- orthorhombic ZnNiO2 (space group Pmmm): GGA-PBEsol magnetization M 0.00 μB per atom
- paramontroseite vanadium dioxide, -1% strain applied along the [001] axis: HSE06 hybrid DFT magnetization M 0.33 μB per atom
- Pb2FeTaO6 (space group Pmm2), +2% uniaxial strain along [001]: HSE12s (remark: not the ground state) magnetization M 0.50 μB per atom
- tetragonal Sc2ZrTiCo4 (space group P4/mmm), (100) in-plane biaxial strain of +3.6%, no out-of-plane cell relaxation: BEEF-vdW magnetization M 0.28 μB per atom
- orthorhombic MgV2O5 (space group Cmcm), P = 6 GPa: HSE06 hybrid DFT magnetization M 0.25 μB per atom
- GdBi2O4Cl (space group P4/mmm), -3% biaxial strain in the (001) plane: LDA (VWN) magnetization M 0.88 μB per atom
- triclinic C10H24Cu2N4O8 (space group P-1), P = 2 GPa: r2SCAN+D3(BJ) (remark: not the ground state) magnetization M 0.04 μB per atom
- tetragonal WMnPd4 (space group P4/mmm): GGA-PBEsol (remark: not the ground state) magnetization M 0.74 μB per atom
- hexagonal Mo3VS8 (space group P-6m2), P = 1.5 GPa: HSE06+D3(BJ) magnetization M 0.08 μB per atom
- hexagonal Mn2Fe3Ge (space group P63/mmc): HSE12s magnetization M 3.07 μB per atom
- Ag2Sb2MnS6 (space group C2/m): r2SCAN+rVV10 magnetization M 0.41 μB per atom
- monoclinic MgMnW2O8 (space group P2), spiral order, spins rotating in 120° steps: HSE06 hybrid DFT magnetization M 0.00 μB per atom
- L12 PtNi3 (space group Pm-3m), opposite spins on successive (111) layers: r2SCAN meta-GGA magnetization M 0.00 μB per atom; vs experiment: PtNi3 (Cu3Au type, Pm-3m): saturation moment per atom 0.415 μB (0 K, ordered state)
- tetragonal Pu2Rh2In (space group P4/mbm), +0.8% strain applied along the [100] axis: HSE06 hybrid DFT magnetization M 2.03 μB per atom
- cubic TmMg3 (space group Pm-3m), in the TmIn3 lattice: PBEsol+U magnetization M 0.26 μB per atom
- cubic Cs2CrBr6 (space group Fm-3m): optB88-vdW magnetization M 0.26 μB per atom